Calculations on Cr₂Rh (Fd3̄m) with PBEsol (remark: without LO-TO splitting) yield a highest Γ-point phonon frequency of 293 cm^-1.